Simulation summary

[r2SCAN+D3(BJ)-ATM] Zn3S2Se (space group #119), neutral S_Se defect, 30-site supercell, all Δμ = 0 relative to the elemental phases: formation energy = -0.4 eV
[HSE06 hybrid DFT] Pd7Au6Sn3 (space group P4/mmm), neutral Au-on-Sn antisite (next to 4 Au and 8 Pd), 32-atom cell, from the pure elements (remark: doubtful: it includes the strain energy of another functional's geometry): formation energy = 1.0 eV
[HSE06 hybrid DFT] K2HSBr (space group #11), neutral S_i defect, 40-site supercell, all Δμ = 0 relative to the elemental phases: formation energy = 0.7 eV
[r2SCAN+SOC] ZrNi4Ga (space group F-43m), neutral Ga-on-Zr antisite, 24-atom cell, from the pure elements: formation energy = 1.8 eV
[HSE06 hybrid DFT] Ru2BiScO6 (space group #146), neutral O_i defect, 30-site supercell, all Δμ = 0 relative to the elemental phases (remark: doubtful: it includes the strain energy of another functional's geometry): formation energy = 0.6 eV
[HSE06 hybrid DFT] Ni3Rb2S4 (space group #69), neutral V_S defect, 36-site supercell, all Δμ = 0 relative to the elemental phases: formation energy = 2.9 eV
[GGA-PBEsol] Al8Fe4Tb (space group #139), neutral Al_Fe defect, 26-site supercell, all Δμ = 0 relative to the elemental phases: formation energy = 0.7 eV
[HSE06 hybrid DFT] CdCsN3O6 (space group #146), neutral V_N defect, 33-site supercell, all Δμ = 0 relative to the elemental phases: formation energy = 1.2 eV
[HSE06 hybrid DFT] Sn2GaTi6 (space group #157), neutral V_Sn defect, 27-site supercell, all Δμ = 0 relative to the elemental phases (remark: doubtful: it includes the strain energy of another functional's geometry): formation energy = 4.0 eV
[r2SCAN meta-GGA] Ge3Si (space group #11), neutral V_Ge defect (site 3 of 3), in the germanium-rich limit, using a cell of 32 atoms: formation energy = 2.7 eV
[HSE06+D3(BJ)] Bi2Ba2Se5 (space group #164), neutral Bi_Se defect (next to 6 Ba), 36-site supercell, all Δμ = 0 relative to the elemental phases (remark: doubtful: it includes the strain energy of another functional's geometry): formation energy = 4.0 eV
[r2SCAN meta-GGA] Hf4C3O (space group #65), neutral C_i defect, 32-site supercell, all Δμ = 0 relative to the elemental phases: formation energy = 3.7 eV